Compound, Space group, Method, Mean net atomic charge of Sr from Bader analysis [e], Mean net atomic charge of Cu from Bader analysis [e], Mean net atomic charge of P from Bader analysis [e]
Sr₃Cu₆P₅, #59, DFT-r2SCAN, 1.39, 0.15, -1.02